Task: estimate the DFT (r2SCAN) result for Si3C4 [Imm2].
Answer: unit-cell edge length a 2.941 Å, cell parameter along the b axis 3.004 Å and lattice parameter c 31.09 Å

Task: estimate the DFT (r2SCAN) result for an Al dopant on a Zn site (next to 2 Ni and 7 Zn) in intermetallic NiZn6 [Cmcm] (1 out of 24).
Answer: unit-cell edge length a 7.256 Å, cell parameter along the b axis 6.341 Å, lattice parameter c 8.433 Å, average distance from the dopant site to its 9 nearest neighbors 2.705 Å and change in cell volume per atom -0.006 %

Task: estimate the DFT (r2SCAN) result for Zr substituting for Mo in ZnMoO4 [P2/c] (1 in 4).
Answer: unit-cell edge length a 4.692 Å, cell parameter along the b axis 5.706 Å, lattice parameter c 4.949 Å, average distance from the dopant site to its 4 nearest neighbors 2.026 Å and change in cell volume per atom 1.344 %

Task: estimate the DFT (r2SCAN) result for calcium palladium copper phosphide (Ca2PdCuP2) [Amm2].
Answer: unit-cell edge length a 8.189 Å, cell parameter along the b axis 4.043 Å, lattice parameter c 6.974 Å, density 4.489 g cm⁻³, mean nearest-neighbor separation 2.583 Å and average distance between Cu and its 3 nearest neighbours 2.329 Å

Q: What does DFT (r2SCAN) give for Te substituting for I (1-fold site) in RbC2N2I3 [Pmmn] (1 in 12)?
A: The unit-cell edge length a is 6.964 Å, the cell parameter along the b axis is 16.18 Å, the lattice parameter c is 4.446 Å, the average distance from the dopant site to its nearest neighbor is 2.068 Å and the change in cell volume per atom is 0.112 %.

Task: estimate the DFT (r2SCAN) result for an Al dopant on an As site in ZnY8As3Te4 [R-3m] (1 out of 6).
Answer: unit-cell edge length a 8.430 Å, lattice parameter c 21.27 Å, average distance from the dopant site to its 6 nearest neighbors 2.937 Å and change in cell volume per atom 0.856 %

Q: What does DFT (r2SCAN) give for yttrium scandium indium nitride (YSc5InN7) [Cm]?
A: The unit-cell edge length a is 10.24 Å, the cell parameter along the b axis is 4.589 Å and the lattice parameter c is 7.255 Å.

Q: What does DFT (PBEsol) give for an Al dopant on an In site in intermetallic CrPd6In [Pmmm] (1 out of 4)?
A: The unit-cell edge length a is 3.886 Å, the cell parameter along the b axis is 3.894 Å, the lattice parameter c is 7.784 Å, the average distance from the dopant site to its 12 nearest neighbors is 2.746 Å and the change in cell volume per atom is -1.109 %.

Task: estimate the DFT (PBEsol) result for Au substituting for Cu in CuAl2O4 [I41/amd] (1 in 4).
Answer: unit-cell edge length a 5.770 Å, lattice parameter c 8.184 Å, average distance from the dopant site to its 4 nearest neighbors 2.096 Å and change in cell volume per atom 3.139 %

Task: estimate the DFT (r2SCAN) result for a Pb dopant on an In site in intermetallic BaMgAg2In2 [P-3m1] (Pb doping level: 12.5%).
Answer: unit-cell edge length a 4.773 Å, lattice parameter c 8.123 Å, average distance from the dopant site to its 10 nearest neighbors 3.224 Å and change in cell volume per atom 0.342 %

Task: estimate the hybrid DFT (HSE06) result for a vanadium dopant on a Sn site in wurtzstannite CZTS (1 out of 4).
Answer: unit-cell edge length a 7.619 Å, cell parameter along the b axis 6.624 Å, lattice parameter c 6.303 Å, average distance from the dopant site to its 4 nearest neighbors 2.244 Å and change in cell volume per atom -1.734 %

Q: What does DFT (r2SCAN) give for a W dopant on a Mo site in filled beta-Mn-type Pt2Mo3N (1 out of 12)?
A: The unit-cell edge length a is 6.854 Å, the average distance from the dopant site to its 2 nearest neighbors is 2.140 Å and the change in cell volume per atom is 0.051 %.